Calculated properties

## amorphous Al48Si36P16 oxide
r2SCAN+rVV10 results
remark: a learned potential made the glass; this method failed its lab check; its conductivities tend to be low
Allen-Feldman thermal conductivity at 300 K: 0.921 W/(m K)
thermal diffusivity at 300 K: 0.484 mm²/s

## glassy Zr0.81Ta0.19O2.1
r2SCAN+rVV10 results
remark: a learned potential made the glass; this method failed its lab check; its conductivities tend to be low
Allen-Feldman thermal conductivity at 300 K: 0.992 W/(m K)
thermal diffusivity at 300 K: 0.391 mm²/s

## glassy Se0.65Si0.35
r2SCAN+rVV10 results
remark: a learned potential made the glass; this method failed its lab check; its conductivities tend to be low
Allen-Feldman thermal conductivity at 300 K: 0.173 W/(m K)
thermal diffusivity at 300 K: 0.147 mm²/s

## glassy silicon-carbon-nitrogen-hydrogen (21 at.% Si, 45 at.% C, 26 at.% N and 8 at.% H, density 2.887 g/cm³)
r2SCAN+rVV10 results
remark: a learned potential made the glass; the alloy has partly unmixed; this method failed its lab check; its conductivities tend to be low
Allen-Feldman thermal conductivity at 300 K: 1.47 W/(m K)
thermal diffusivity at 300 K: 0.707 mm²/s

## amorphous Ge22Se78
r2SCAN+rVV10 results
remark: a learned potential made the glass; this method failed its lab check; its conductivities tend to be low
Allen-Feldman thermal conductivity at 300 K: 0.133 W/(m K)
thermal diffusivity at 300 K: 0.104 mm²/s

## glassy Si0.76Mg0.24O1.76
r2SCAN+rVV10 results
remark: a learned potential made the glass; this method failed its lab check; its conductivities tend to be low
Allen-Feldman thermal conductivity at 300 K: 0.941 W/(m K)
thermal diffusivity at 300 K: 0.516 mm²/s

## glassy silicon-hydrogen (76 at.% Si and 24 at.% H, density 2.129 g/cm³)
r2SCAN+rVV10 results
remark: a learned potential made the glass; this method failed its lab check; its conductivities tend to be low
Allen-Feldman thermal conductivity at 300 K: 0.586 W/(m K)
thermal diffusivity at 300 K: 0.341 mm²/s

## glassy Te0.77As0.23
r2SCAN+rVV10 results
remark: a learned potential made the glass; this method failed its lab check; its conductivities tend to be low
Allen-Feldman thermal conductivity at 300 K: 0.136 W/(m K)
thermal diffusivity at 300 K: 0.117 mm²/s

## glassy Te0.63As0.22Ge0.15
r2SCAN+rVV10 results
remark: a learned potential made the glass; this method failed its lab check; its conductivities tend to be low
Allen-Feldman thermal conductivity at 300 K: 0.129 W/(m K)
thermal diffusivity at 300 K: 0.107 mm²/s

## amorphous In43Zn39Sn18 oxide
r2SCAN+rVV10 results
remark: a learned potential made the glass; this method failed its lab check; its conductivities tend to be low
Allen-Feldman thermal conductivity at 300 K: 0.776 W/(m K)
thermal diffusivity at 300 K: 0.303 mm²/s

## glassy zirconium hafnium oxide (Hf/(Zr+Hf) = 0.33)
r2SCAN+rVV10 results
remark: a learned potential made the glass; this method failed its lab check; its conductivities tend to be low
Allen-Feldman thermal conductivity at 300 K: 0.975 W/(m K)
thermal diffusivity at 300 K: 0.381 mm²/s

## glassy Si0.61K0.3Mg0.09O1.46
r2SCAN+rVV10 results
remark: a learned potential made the glass; the cells have voids; this method failed its lab check; its conductivities tend to be low
Allen-Feldman thermal conductivity at 300 K: 0.638 W/(m K)
thermal diffusivity at 300 K: 0.373 mm²/s